Calculated properties

amorphous HfO2 surface with F at an areal density of 6.7 atoms/nm², C atom (bonded to 3 H and Al, and to Hf of the surface) of intact adsorbed AlMe3, θ = 0.84 nm⁻² by HSE06 ΔSCF on r²SCAN+rVV10 geometries (remark: not checked against measurements; one small patch, and a learned potential made the glass; the surface is metastable, as it has a lower form) → C 1s core-level shift (CLS) referenced to C coordinated by 3 H and Al in the free AlMe3 molecule -0.24 eV
fluorinated anatase TiO2(101) (5.2 terminal F nm⁻², 5.2 bridging F nm⁻²), etch step *TiF + *O + HF(g) + HF(g) → *TiF-F + *O-H + HF(g), where F is shared with Ti (HF splitting its H-F bond over TiF and O, with a second HF as the proton's relay), at a site with one Ti that starts bonded to O at 1.86, O at 1.93, O at 1.93, O at 1.96, O at 2.00 and F at 1.98 Å, 1.16 nm² cell by RPBE//r²SCAN+rVV10 (remark: not checked against measurements; an adsorbed atom ends beneath the surface) → ΔE_rxn (separated reactants → separated products, best site found) 1.13 eV
amorphous InGaZnO_x (In/Ga/Zn molar ratio 2/3/1), Ga atom (bonded to 4 O; to 5 O without the defect; 2.49 Å from the defect) at interstitial H (charge +1; as a hydroxyl; nearest metals Ga at 2.3 Å, Ga at 2.5 Å, Ga at 2.5 Å, Ga at 2.9 Å and Zn at 3.0 Å) by r²SCAN (remark: not checked against measurements; a learned potential made the glass; includes a lasting rearrangement of the glass; without the cell's charged background, about 0.2 eV higher per unit of positive charge; with the core hole its sign may differ) → initial-state chemical shift of the Ga 1s binding energy from its mean in the defect-free film 0.13 eV, defect-induced initial-state shift in the Ga 1s binding energy of the same atom -0.03 eV
P-for-Ta substitution in amorphous TaC, arithmetic mean over sites by PBEsol on r²SCAN geometries (remark: not checked against measurements; a learned potential made the glass; some hops don't start from their lowest state; sites were chosen for an easy hop of the host's atom) → ΔE‡ for the hop into a neighboring Ta vacancy 0.59 eV
orthorhombic TiSi (#62), osmium diffusing by the vacancy mechanism, on the Ti site, paired with a V_Ti, axes b < c < a by r²SCAN → QTAIM (Bader) net atomic charge of Os at the saddle point -0.97 e, local magnetic moment on Os in the transition state 0 Bohr magnetons, saddle-point relaxation volume -0.4 Å3, minimum Os-Si distance at the transition state 2.50 angstrom, minimum Os-Ti distance at the transition state 3.19 angstrom
bare W(110), Pt atom (bonded to 4 C, and to 4 W of the surface) of intact adsorbed Pt(MeCp)Me3, coverage 0.88 per nm² by PBEsol ΔSCF on r²SCAN+rVV10 geometries (remark: not checked against measurements; partly dissociated, with a bond stretched by over 18%; at best metastable, as a reacted form is lower; less sure for a transition metal in a compound) → core-level Pt 4f7/2 binding-energy shift (relative to Pt bonded to 8 C in gaseous Pt(MeCp)Me3, after adding the adsorbate-free surface's work function) -0.99 eV
MoF5* dissociation to MoF4* + F* on the (112) face of Si-terminated tetragonal MoSi2 carrying 3.2 N(CH3)2 per nm², 1.24 nm² of surface per periodic cell by harmonic transition-state theory on rev-vdW-DF2 (remark: this method missed its lab check on clean surfaces' barriers; no saddle, as the path falls straight to the products; may be too fast, as any rise to the separated fragments isn't counted; further bonds break past the saddle) → base-10 logarithm of the reaction probability per incident gas molecule at 300 °C, if not blocked by the layer 0.0
aqueous conversion of [MoO(HPO4)(H2O)4] (distorted octahedral, singlet, ligand bound by 1 phosphoryl O, protonated at phosphoryl O) to [Mo(H2PO4)(OH)3(H2O)2] (octahedral, triplet, ligand bound by 1 phosphoryl O, protonated at phosphoryl O ×2), balanced by liquid water; ligand, in any protonation state: phosphate by PBE0-D3(BJ)/SMD//B3LYP-D4 with no outer waters (remark: not checked against measurements) → ΔG° at 25 °C -26.2 kJ mol⁻¹